First-principles data

Al1 Ga6 Sb7 (Imm2, no. 44), external pressure of 1.5 GPa / PBEsol / calculated energy gap 0.37 eV
Al3 Bi4 Ga1 (P4̄3m, no. 215), -1% equibiaxial strain in (001) / HSEsol / calculated energy gap 0.00 eV